DFT results

transition-state theory on rev-vdW-DF2//r²SCAN+rVV10 (no better than guessing on published processes) gives the initial uptake of bis(tert-butylimido)bis(dimethylamido)molybdenum after the inhibitor butanal (100 Pa; a layer with a one-molecule gap in each cell wherever it stays) on uncovered Mo(110) vs. NH2/NH-terminated amorphous Si3N4 (4.3 and 4.3 per nm² respectively) (at 10 Pa precursor) (remark: this method missed its lab check on sticking probabilities; first steps on ideal surfaces, not a film's selectivity; one patch of a glass that a learned potential made; the slab has a lower form; this approach missed its lab check on selectivity; uptake on Mo(110) may be too low) a base-10 logarithm of the uptake rate on Mo(110) relative to Si3N4 at 150 °C of -60.3, a base-10 logarithm of the uptake rate on Mo(110) relative to Si3N4 at 250 °C of -49.2 and a base-10 logarithm of the uptake rate on Mo(110) relative to Si3N4 at 350 °C of -41.7.